DFT results

Al2SSe2 (I4_1md, tetragonal), point defect Sb(S), sublattice concentration 1/6
functional: DD-PBE0
computed ε(lowest unoccupied) − ε(highest occupied): 2.081 eV
total spin magnetic moment of the cell: 1 Bohr magnetons
largest local magnetic moment (spin contribution): 0.518 Bohr magnetons